First-principles data

r2SCAN meta-GGA run on AlN, Al interstitial, total spin moment of 0 μB in the +1 charge state and 1 μB in the 0 charge state (remark: from an extrapolated curve; such barriers missed their lab check, and real ones can be far lower) finished: Marcus capture barrier (electron capture at charge +1) = 0.07 eV
DD-r²SCAN run on Si, defect pair of an Au substitutional and the Cr interstitial, total spin moment of 2 μB in the +1 charge state and 3 μB in the 0 charge state (remark: may be a broken-symmetry spin state; such barriers missed their lab check, and real ones can be far lower) finished: Marcus capture barrier (electron capture at charge +1) = 2.28 eV, classical capture barrier from the configuration-coordinate curves (hole capture at charge 0) = 0.13 eV, Marcus capture barrier (hole capture at charge 0) = 0.11 eV